DFT results

gaseous Ir(CO)(N2) (name: carbonyl(dinitrogen)iridium) was studied in binary-encounter-Bethe (BEB) theory on Hartree-Fock orbitals with an ωB97M-V threshold (remark: not checked against measurements; Hartree-Fock's electronic state may differ from DFT's), where its electron-impact TICS at 70 eV equals 11.3 Å², its electron-impact TICS at 100 eV equals 11.3 Å², its electron-impact TICS at 200 eV equals 9.37 Å², its electron-impact TICS at 500 eV equals 5.73 Å² and its electron-impact TICS at 1000 eV equals 3.54 Å².